First-principles data

Within r²SCAN, LiMnNpS4 [C2/c, No. 15] is found to have a conduction-band effective mass of 0.79 m_0.
Cs5GaBr6 [C2/m, No. 12] was studied in r²SCAN+SOC, where its valence-band spin splitting equals 0.00 meV, its spin-splitting parameter α of the valence band equals 0.00 eV Å, its magnitude of the conduction-band spin splitting equals 0.00 meV and its spin-splitting parameter α of the conduction band equals 0.00 eV Å.
Sc5Pd6Zn [Immm, No. 71] was studied in r²SCAN, where its incompressibility equals 122 GPa.
Within r²SCAN+rVV10, FeCrTe4 [P2/m] is found to have a formation energy of -0.2 eV/atom.